DFT results

Crystal, System, Functional, Remark, Initial-state contribution to the defect-induced Si 2p binding-energy shift of an atom 0.0 Å from the defect's center [eV], Initial-state contribution to the defect-induced Si 2p binding-energy shift of an atom 2.3 Å from the defect's center [eV], Defect-induced initial-state Si 2p binding-energy shift for one atom 2.4 Å from the defect center (lower-valued of 2 site types at that distance) [eV], Initial-state Si 2p core-level shift (CLS) in binding energy due to the defect for a single atom at 2.4 Å from its centre (higher in value of 2 inequivalent sites there) [eV], Initial-state contribution to the defect-induced O 1s binding-energy shift of an atom 3.2 Å from the defect's center [eV], Initial-state contribution to the defect-induced O 1s binding-energy shift of an atom 3.4 Å from the defect's center [eV]
crystalline Si(001) with a nitrided SiO₂ overlayer, "Si dangling bond (backed by three Si, a model of the Pb1 centre) (charge -1; 0.3 Å into the Si from the interface; nearest its centre are Si at 0.0 Å, Si at 2.3 Å and Si at 2.4 Å) in a stack", PBEsol on HSE06 geometries, atoms' shifts narrowly missed their lab check; one small model of the interface, -1.18, -0.51, -0.63, -0.54, -0.68, -0.34